Computed values

Rh thermal ALD on Rh(211) (precursor: Rh(C5H5)(C2H4)2, reactant: H₂), doses: 10 Pa for 2 s then 100 Pa for 10 s, with 5 s purges by a mean-field microkinetic model on r2SCAN+rVV10//rev-vdW-DF2 (worse than guessing on published processes) (remark: this model missed its lab check; every site acts as a step edge in the model; the precursor already loosens a ligand as it lands; the model has no sink for the precursor's carbon, so any that stays limits growth; the slab's lower magnetic state isn't used; no growth of Rh; that may be false, as this functional puts deposition too far uphill; not yet steady) -> net Rh growth per cycle at 100 °C 0.00 atoms/nm²